Computed values

hybrid DFT (HSE06) predicts that Si on Hf's site next to Zr on Hf's site in monoclinic HfO2 [P21/c] (charge -1, spin 1/2, about C1 symmetry, nucleus: O with 3 Hf at 2.07 to 2.13 Å, 2.75 Å from the atom with the most spin) has an isotropic hyperfine interaction with the oxygen-17 nucleus of -46.5 MHz, an anisotropic part b of the ¹⁷O hyperfine interaction (A∥ = a_iso + 2b) of -4.83 MHz, a ¹⁷O nuclear quadrupole coupling e²Qq/h of 0.91 MHz, an asymmetry parameter of the electric-field-gradient (EFG) tensor of 0.48, a site spin magnetisation (Voronoi-cell integration) of 0.052 electrons and a spin-up minus spin-down s occupation in the atom's PAW sphere of 0.005 electrons.
r²SCAN+rVV10 predicts that the band of the O-H stretch of OH bonded to Al and Si (mixed with the O-H stretch of weakly hydrogen-bonded OH bonded to Si; one mode per cell) at the reacting site after the step O-SiMe3* + Al2Me6 → O-Al2Me5* + SiMe4 (earlier: SiMe3(NMe2) binds at O-H and loses NMe2 as HNMe2) on hydroxylated α-cristobalite SiO2(101) (single silanols, 4.9 OH/nm²) (1.6 nm² surface cell) (remark: not checked against measurements; the product may have lower forms) has a surface-normal component of the infrared intensity per cell of 25 km/mol.